Calculated properties

At the r2SCAN+rVV10 level, an unsupported 5-cation-layer Hf0.5Zr0.5O2 (100) slab cleaved from the centrosymmetric orthorhombic Pbcn phase (indexed on a 4.9 × 5.7 × 5.2 Å cell, Hf and Zr in alternate planes, bare) (remark: not checked against measurements; it may have no barrier to the lower form; only metastable) shows a γ_surf (mean of both faces) of 2.3 J/m², an energy with respect to the bulk monoclinic (P21/c) phase of 967.5 meV per cation, an energy relative to the most stable structure found for this film of 176 meV per cation and an absolute electrostatic potential energy difference between the vacuum regions on either side of the slab of 0.00 eV. According to r2SCAN+rVV10, a polar o-phase (Pca21) ZrO2 (001) film with 6 layers of metal ions and vacuum on both sides (polar axis c, 1×2 cell, with 1 × (O²⁻ added on the positive face and O²⁻ taken off on the negative face) per 53 Å² cell) (remark: not checked against measurements; it may have no barrier to the lower form; only metastable) has a γ_surf (mean of both faces) of 2.1 J/m², an energy with respect to the bulk monoclinic (P21/c) phase of 620.1 meV per cation, an energy relative to the most stable structure found for this film of 48 meV per cation and a vacuum level step across the film (positive-polarization side minus negative-polarization side) of -0.55 eV.